Simulation summary

Task: estimate the r2SCAN+rVV10 result for Mg/F co-substituted rutile TiO$_{2}$ (1 Ti-site Mg and 2 O-site F per 16 f.u.) (lowest-energy configuration found, relaxed to zero stress, space group C2/m) (remark: not checked against measurements).
Answer: effective coordination number of Mg 6, largest displacement of Mg from its ideal site 0.00 Å, largest displacement of O from its ideal site 0.06 Å and largest displacement of F from its ideal site 0.06 Å